Calculated properties

At the LAK on r2SCAN geometries level, an O atom (bonded to 1 Ga and 2 Zn; 2.90 Å from the defect) at interstitial H (charge -1; as a hydroxyl; nearest metals Ga at 2.4 Å, Zn at 2.5 Å, Zn at 2.9 Å, Zn at 2.9 Å and Ga at 3.1 Å) in amorphous InGaZnO4 (cooled at 3 K/ps) (remark: such values missed their lab check; a learned potential made the glass; metals trap two of the electrons, and in HSE06 such forms are almost never as stable as charge +1) shows a ¹⁷O QCC (C_Q) of 4.84 MHz.